{"compound": "CuSbF₆", "space_group": "P3̄1c, No. 163", "method": "r2SCAN", "copper 3d occupation number per atom": 9.6, "band center ε_3d − EF of occupied Cu states [eV]": -0.52, "antimony 5s occupation number per atom": 0.8, "band center ε_5s − EF of occupied Sb states [eV]": -10.28, "antimony 5p occupation number per atom": 0.8, "band center ε_5p − EF of occupied Sb states [eV]": -8.41}
{"compound": "NaCd4As3", "space_group": "R-3m", "method": "r2SCAN", "cadmium 4d occupation number per atom": 10, "band center ε_4d − EF of occupied Cd states [eV]": -9.01, "arsenic 4s occupation number per atom": 1.8, "band center ε_4s − EF of occupied As states [eV]": -10.77, "arsenic 4p occupation number per atom": 4.6, "band center ε_4p − EF of occupied As states [eV]": -2.45}
{"compound": "Y₂Pt₃", "space_group": "C2/m, No. 12", "method": "r2SCAN", "yttrium 4d occupation number per atom": 2.0, "band center ε_4d − EF of occupied Y states [eV]": -2.96, "platinum 5d occupation number per atom": 9.0, "band center ε_5d − EF of occupied Pt states [eV]": -3.33}
{"compound": "MnTcO₄F", "space_group": "C2/m, No. 12", "method": "r²SCAN+U", "manganese 3d occupation number per atom": 5.1, "occupied Mn 3d band center relative to the valence band maximum [eV]": -2.35, "technetium 4d occupation number per atom": 4.2, "occupied Tc 4d band center relative to the valence band maximum [eV]": -6.56, "oxygen 2p occupation number per atom": 4.7, "occupied O 2p band center relative to the valence band maximum [eV]": -4.29}
{"compound": "La₆ScIn₅", "space_group": "P2/m, No. 10", "method": "r2SCAN", "indium 5s occupation number per atom": 1.2, "band center ε_5s − EF of occupied In states [eV]": -5.32, "indium 5p occupation number per atom": 2.0, "band center ε_5p − EF of occupied In states [eV]": -1.45}
{"compound": "Pd₄SiAs", "space_group": "Pnma, No. 62", "method": "r2SCAN", "palladium 4d occupation number per atom": 9.2, "band center ε_4d − EF of occupied Pd states [eV]": -3.72, "silicon 3p occupation number per atom": 2.7, "band center ε_3p − EF of occupied Si states [eV]": -4.92, "arsenic 4s occupation number per atom": 1.7, "band center ε_4s − EF of occupied As states [eV]": -11.83}
{"compound": "Cs5IrO6", "space_group": "C2/m", "method": "r2SCAN", "cesium 5p occupation number per atom": 5.9, "band center ε_5p − EF of occupied Cs states [eV]": -8.76, "iridium 5d occupation number per atom": 5.9, "band center ε_5d − EF of occupied Ir states [eV]": -5.46, "oxygen 2p occupation number per atom": 5.0, "band center ε_2p − EF of occupied O states [eV]": -2.46}
{"compound": "Hf₂Nb₂C₃", "space_group": "C2/m, No. 12", "method": "r2SCAN", "hafnium 5d occupation number per atom": 2.9, "niobium 4d occupation number per atom": 4.0, "band center ε_4d − EF of occupied Nb states [eV]": -3.18, "carbon 2p occupation number per atom": 3.3, "band center ε_2p − EF of occupied C states [eV]": -3.87}
{"compound": "Cs₄CdCl₆", "space_group": "R3̄c, No. 167", "method": "r²SCAN+rVV10", "cesium 5p occupation number per atom": 6.0, "occupied Cs 5p band center relative to the valence band maximum [eV]": -5.92, "cadmium 4d occupation number per atom": 10, "occupied Cd 4d band center relative to the valence band maximum [eV]": -6.15, "chlorine 3p occupation number per atom": 5.8, "occupied Cl 3p band center relative to the valence band maximum [eV]": -0.70}
{"compound": "Na₃LiBe₂H₈", "space_group": "P3̄m1, No. 164", "method": "r2SCAN", "hydrogen 1s occupation number per atom": 1.2, "occupied H 1s band center relative to the valence band maximum [eV]": -1.87}
{"compound": "CsNbOBr₄", "space_group": "C2, No. 5", "method": "r²SCAN+rVV10", "cesium 5p occupation number per atom": 6.0, "occupied Cs 5p band center relative to the valence band maximum [eV]": -6.68, "niobium 4d occupation number per atom": 3.0, "occupied Nb 4d band center relative to the valence band maximum [eV]": -3.07, "oxygen 2p occupation number per atom": 4.6, "occupied O 2p band center relative to the valence band maximum [eV]": -3.29}
{"compound": "Fr2CoCrS4", "space_group": "Fddd", "method": "r²SCAN+rVV10", "cobalt 3d occupation number per atom": 7.4, "occupied Co 3d band center relative to the valence band maximum [eV]": -3.27, "chromium 3d occupation number per atom": 5.0, "occupied Cr 3d band center relative to the valence band maximum [eV]": -3.13, "sulfur 3p occupation number per atom": 4.8, "occupied S 3p band center relative to the valence band maximum [eV]": -3.41}
{"compound": "Pa₂PuO₇", "space_group": "R3̄m, No. 166", "method": "r2SCAN", "plutonium 5f occupation number per atom": 4.8, "occupied Pu 5f band center relative to the valence band maximum [eV]": -1.16, "oxygen 2p occupation number per atom": 4.6, "occupied O 2p band center relative to the valence band maximum [eV]": -2.82}
{"compound": "Ru₅Ga₄Ge", "space_group": "P4/mmm, No. 123", "method": "r2SCAN", "ruthenium 4d occupation number per atom": 7.5, "band center ε_4d − EF of occupied Ru states [eV]": -2.16, "gallium 4s occupation number per atom": 0.9, "band center ε_4s − EF of occupied Ga states [eV]": -7.50, "gallium 4p occupation number per atom": 2.0, "band center ε_4p − EF of occupied Ga states [eV]": -4.04}
{"compound": "TlPdRhF6", "space_group": "P312", "method": "r2SCAN", "rhodium 4d occupation number per atom": 7.1, "occupied Rh 4d band center relative to the valence band maximum [eV]": -1.91, "fluorine 2p occupation number per atom": 5.6, "occupied F 2p band center relative to the valence band maximum [eV]": -4.53}
{"compound": "CuAl₃", "space_group": "P4₂/n, No. 86", "method": "r2SCAN", "copper 3d occupation number per atom": 9.7, "band center ε_3d − EF of occupied Cu states [eV]": -4.57, "aluminum 3p occupation number per atom": 2.2, "band center ε_3p − EF of occupied Al states [eV]": -4.43}
{"compound": "Hf₂In₂C", "space_group": "R3̄m, No. 166", "method": "r2SCAN", "hafnium 5d occupation number per atom": 2.9, "band center ε_5d − EF of occupied Hf states [eV]": -2.85, "indium 5s occupation number per atom": 1.1, "band center ε_5s − EF of occupied In states [eV]": -5.29, "indium 5p occupation number per atom": 2.0, "band center ε_5p − EF of occupied In states [eV]": -2.73}
{"compound": "YIn2Sn", "space_group": "I-4m2", "method": "r2SCAN", "tin 5s occupation number per atom": 1.4, "band center ε_5s − EF of occupied Sn states [eV]": -7.13, "tin 5p occupation number per atom": 2.6, "band center ε_5p − EF of occupied Sn states [eV]": -2.79}
{"compound": "RhPtZn", "space_group": "Pm, No. 6", "method": "r2SCAN", "rhodium 4d occupation number per atom": 8.4, "band center ε_4d − EF of occupied Rh states [eV]": -2.46, "platinum 5d occupation number per atom": 9.1, "band center ε_5d − EF of occupied Pt states [eV]": -3.45, "zinc 3d occupation number per atom": 10, "band center ε_3d − EF of occupied Zn states [eV]": -7.11}
{"compound": "CoPd5As", "space_group": "P4/mmm", "method": "r2SCAN", "cobalt 3d occupation number per atom": 7.4, "band center ε_3d − EF of occupied Co states [eV]": -3.03, "palladium 4d occupation number per atom": 9.3, "band center ε_4d − EF of occupied Pd states [eV]": -2.94, "arsenic 4s occupation number per atom": 1.6, "band center ε_4s − EF of occupied As states [eV]": -12.25}
{"compound": "PuRuB₄", "space_group": "Pbam, No. 55", "method": "r2SCAN", "plutonium 6d occupation number per atom": 2.4, "band center ε_6d − EF of occupied Pu states [eV]": -4.71, "plutonium 5f occupation number per atom": 5.2, "band center ε_5f − EF of occupied Pu states [eV]": -1.12, "ruthenium 4d occupation number per atom": 6.9, "band center ε_4d − EF of occupied Ru states [eV]": -3.34}
{"compound": "ScMg₃Ag", "space_group": "C2/m, No. 12", "method": "r2SCAN", "scandium 3d occupation number per atom": 2.2, "band center ε_3d − EF of occupied Sc states [eV]": -1.06, "silver 4d occupation number per atom": 9.8, "band center ε_4d − EF of occupied Ag states [eV]": -5.08}
{"compound": "OsO₂F₃", "space_group": "P2₁/c, No. 14", "method": "r²SCAN+rVV10", "osmium 5d occupation number per atom": 4.7, "occupied Os 5d band center relative to the valence band maximum [eV]": -6.55, "oxygen 2p occupation number per atom": 4.4, "occupied O 2p band center relative to the valence band maximum [eV]": -4.42, "fluorine 2p occupation number per atom": 5.5, "occupied F 2p band center relative to the valence band maximum [eV]": -4.56}
{"compound": "La₂SnN", "space_group": "Cccm, No. 66", "method": "r²SCAN+rVV10", "tin 5p occupation number per atom": 2.8, "band center ε_5p − EF of occupied Sn states [eV]": -1.37, "nitrogen 2p occupation number per atom": 3.7, "band center ε_2p − EF of occupied N states [eV]": -2.94}
{"compound": "L21 GdPd₂In", "method": "r2SCAN", "indium 5s occupation number per atom": 1.2, "band center ε_5s − EF of occupied In states [eV]": -5.88, "indium 5p occupation number per atom": 2.2, "band center ε_5p − EF of occupied In states [eV]": -2.62}
{"compound": "Ra₂ScAmO₆", "space_group": "Fm3̄m, No. 225", "method": "r2SCAN", "oxygen 2p occupation number per atom": 4.9, "occupied O 2p band center relative to the valence band maximum [eV]": -2.15}
{"compound": "C₁₁H₉Cl₂NO₆", "space_group": "P1̄, No. 2", "method": "r²SCAN+rVV10", "carbon 2p occupation number per atom": 2.4, "occupied C 2p band center relative to the valence band maximum [eV]": -5.69, "hydrogen 1s occupation number per atom": 0.5, "occupied H 1s band center relative to the valence band maximum [eV]": -7.10, "oxygen 2p occupation number per atom": 4.6, "occupied O 2p band center relative to the valence band maximum [eV]": -4.41}
{"compound": "eta-UO₃", "method": "r2SCAN", "uranium 6d occupation number per atom": 1.6, "occupied U 6d band center relative to the valence band maximum [eV]": -3.33, "uranium 5f occupation number per atom": 2.5, "occupied U 5f band center relative to the valence band maximum [eV]": -1.80, "oxygen 2p occupation number per atom": 4.4, "occupied O 2p band center relative to the valence band maximum [eV]": -2.23}
{"compound": "Ca₃Au₂Al₃", "space_group": "Pnma, No. 62", "method": "r2SCAN", "gold 5d occupation number per atom": 9.6, "band center ε_5d − EF of occupied Au states [eV]": -5.43, "aluminum 3p occupation number per atom": 2.8, "band center ε_3p − EF of occupied Al states [eV]": -2.27}
{"compound": "C₇H₁₇EuO₁₁", "space_group": "P1̄, No. 2", "method": "r²SCAN+rVV10", "carbon 2p occupation number per atom": 2.4, "occupied C 2p band center relative to the valence band maximum [eV]": -4.52, "oxygen 2p occupation number per atom": 4.8, "occupied O 2p band center relative to the valence band maximum [eV]": -3.23}
{"compound": "TiCo₄Zn₃", "space_group": "I4/mmm, No. 139", "method": "r2SCAN", "titanium 3d occupation number per atom": 3.1, "band center ε_3d − EF of occupied Ti states [eV]": -1.96, "cobalt 3d occupation number per atom": 8.0, "band center ε_3d − EF of occupied Co states [eV]": -1.80, "zinc 3d occupation number per atom": 9.9, "band center ε_3d − EF of occupied Zn states [eV]": -7.09}
{"compound": "Hf₃Ni₄As₄", "space_group": "Pm, No. 6", "method": "r2SCAN", "arsenic 4p occupation number per atom": 3.8, "band center ε_4p − EF of occupied As states [eV]": -4.61}